DFT results

With r²SCAN on r²SCAN+rVV10 geometries, we obtain for the reaction Si-O + H2 → Si-H + H-O of one molecule with one Si-O bond in densified SiO₂ glass (at one 1.65 Å bond picked for a low product, with the attacked Si bonded to 4 O, and the leaving O to 2 Si at an angle of 124° to the bond) (remark: not checked against measurements; the glass is a bond-switching model) an energy of the pre-reaction complex relative to the gas-phase molecule and the bare glass of 0.30 eV.
Calculations on the reaction Hf-O + CH3OH → Hf-OCH3 + H-O of one molecule with one Hf-O bond in a-HfSiO₄ (at one 1.98 Å bond picked for a low transition state, with the attacked Hf bonded to 6 O, and the leaving O to 1 Si and 1 Hf at an angle of 142° to the bond) with rev-vdW-DF2 on r²SCAN+rVV10 geometries (remark: not checked against measurements; a learned potential made the glass; other bonds change too; the search is unsure in glasses with a metal) yield an energy of the pre-reaction complex relative to the gas-phase molecule and the bare glass of -0.69 eV.
With r²SCAN+rVV10, we obtain for the reaction Si-Si + NH3 → Si-NH2 + H-Si of one molecule with one Si-Si bond in Si₅₂N₅₆H₁₆ model of Si-rich a-SiN:H with 13% hydrogen content (at one 2.37 Å bond picked as typical, with the attacked Si bonded to 2 N and 2 Si, and the leaving Si to 1 H, 2 N and 1 Si at angles of 100°, 114° and 119° to the bond) (remark: not checked against measurements; the glass is a bond-switching model) an energy of the pre-reaction complex relative to the gas-phase molecule and the bare glass of -0.60 eV.
Calculations on the reaction Si-N + HCl → Si-Cl + H-N of one molecule with one Si-N bond in a-Si₂N₂O (at one 1.87 Å bond picked for a low product, with the attacked Si bonded to 1 O and 3 N, and the leaving N to 3 Si at angles of 89° and 153° to the bond) with rev-vdW-DF2 on r²SCAN+rVV10 geometries (remark: not checked against measurements; a learned potential made the glass) yield an energy of the pre-reaction complex relative to the gas-phase molecule and the bare glass of 0.22 eV.